Simulation summary

compound & symmetry & system & theory & remark & calculated energy band gap [eV] \\
\hline
iridium nickel oxide (Ir2NiO6) & P4_2/mnm & (001)-oriented surface, 4.6 Å thick & HSE06 & doubtful & 0.70 \\
ordered Mg0.5Cd1.5Cu3Si & P3m1 & - & r2SCAN & - & 0.00 \\
rubidium chromium fluoride (Rb3CrF6) & Fm-3m & - & DD-RSH-CAM & - & 11.40 \\
niobium silver fluoride (Nb2AgF12) & P-1 & ultrathin sheet, 1L & HSE06+D3(BJ) & - & 0.00 \\
SrCa8Pd6 & R-3 & - & PBEsol & - & 0.00 \\
InSb2Se & P-1 & (010)-oriented surface, 13.9 Å thick & HSE06 & - & 1.32 \\
Pb4SnSSe4 & C2/m & (100)-oriented surface, 12.3 Å thick & HSE06 & - & 1.25 \\
titanium ruthenium antimonide (Ti2Ru3Sb2) & R3m & (11-20)-oriented surface, 10.9 Å thick & PBEsol & - & 0.00 \\
V2Ni3 intermetallic & Cmcm & (100)-oriented surface, 19.0 Å thick & HSEsol & - & 0.00 \\
SbAsSe4 & Cm & - & HSE06+D3(BJ) & - & 1.15 \\
zirconium nickel germanide (ZrNiGe) & Pnma & (001)-oriented surface, 14.6 Å thick & LDA & - & 0.00 \\
Y2Ge3N4O3 & - & (100)-oriented film, film thickness ~8 Å, plane indexed on the ordered lattice, Sb replacing the outermost N atoms & HSE03 & - & 0.52 \\